Simulation summary

Pb2CdSnTe4 [R3m] / SCAN / calculated Eg^dir: 0.709 eV